{"formula": "Al2Fe9Y", "sg": "P4/mbm, no. 127", "xc": "r2SCAN", "nearest neighbours (Fe–Fe) [Å]": 2.41, "nearest neighbours (Fe–Al) [Å]": 2.66, "nearest neighbours (Y–Fe) [Å]": 3.05}
{"formula": "AgSc5Te8", "sg": "F-43m", "xc": "r2SCAN+rVV10 shifted to the HSE06 gap", "direct absorption at 589 nm [per μm]": 1.4, "efficiency of an ideal solar cell 0.5 μm thick by direct absorption [%]": 19.3}
{"formula": "GaAsO4·H2O", "sg": "C2/c", "xc": "r2SCAN with spin–orbit coupling", "valence spin splitting [meV]": 0.00, "valence spin splitting coefficient α [eV Å]": 0.00, "conduction spin splitting [meV]": 0.00, "conduction spin splitting coefficient α [eV Å]": 0.00}
{"formula": "NiSn2Sr2", "sg": "C2/m, no. 12", "xc": "r2SCAN", "colour CIELAB (L*)": 72, "colour CIELAB (a*)": 3, "colour CIELAB (b*)": 5, "colour CIELAB (C*)": 6}